GGA-PBEsol predicts that tetragonal Al3Co (P42/mnm, no. 136) (in the unit cell of CoGa3) has a near-Fermi-level density of states (DOS, window half-width ≈ 0.4 eV) of 0.349 states/eV per atom.

PW91 predicts that B2 MnZn (Pm-3m) has a near-Fermi-level density of states (DOS, window half-width ≈ 0.4 eV) of 0.617 states/eV per atom and a maximum site-projected spin moment of 3.356 Bohr magnetons. As measured, Mn0.50Zn0.50 (alloy, β1, CsCl type, Pm-3m) has an ordered moment of 3.4 μB (for Mn, canted, total Mn moment, neutron diffraction).

vdW-DF-cx gives rhombohedral Nb2CN (R-3m, no. 166) a near-Fermi-level density of states (DOS, window half-width ≈ 0.4 eV) of 0.320 states/eV per atom.

GGA-PBE predicts that monoclinic NiCoO2 (P2/m, no. 10) ((010) biaxial strain, ε = -3%) (remark: doubtful: the run may have ended in a false, metastable or unconverged electronic or spin state) has a near-Fermi-level density of states (DOS, window half-width ≈ 0.4 eV) of 0.885 states/eV per atom, a maximum site-projected spin moment of 2.403 Bohr magnetons and an elastic strain energy of 14.98 meV atom⁻¹.

GGA-PBEsol predicts that Pu2C3-type Y2C3 ((001) biaxial strain, ε = +1.5%) has a near-Fermi-level density of states (DOS, window half-width ≈ 0.4 eV) of 0.361 states/eV per atom, an elastic strain energy of 5.005 meV atom⁻¹ and an average in-plane stress (tensile positive) of 4.241 GPa.

SCAN predicts that Pd2Ag7Cu3Sn4 (Pm) (-3.6% uniaxial strain along [001]) has a near-Fermi-level density of states (DOS, window half-width ≈ 0.4 eV) of 0.295 states/eV per atom.

GGA-PBE predicts that NbW2Mo (C2/m) (C2/m order with 44% unlike pairs) has a near-Fermi-level density of states (DOS, window half-width ≈ 0.4 eV) of 0.446 states/eV per atom.

r²SCAN predicts that orthorhombic W2Ta2ZrHf (Pmma, no. 51) (remark: doubtful) has a near-Fermi-level density of states (DOS, window half-width ≈ 0.4 eV) of 0.853 states/eV per atom.